Computed values

At the RPBE ΔSCF on r2SCAN+rVV10 geometries level, a surface Mo atom (bonded to 10 Mo, and to 2 C and Ni of the adsorbate; 0.2 Å above the adsorbate-free surface's top heavy atom; one of 3 alike) beside intact adsorbed NiCp2 on clean Mo(110) (at a coverage of 0.89/nm²) (remark: its lab check passed, but had no case like this; partly dissociated, with a bond stretched by over 18%; at best metastable, as a reacted form is lower) shows a Mo 3d5/2 core-level binding energy relative to EF (calibrated against one experimental peak) of 227.82 eV and a Mo 3d5/2 chemical shift referenced to the substrate's own Mo 3d5/2 line of -0.07 eV.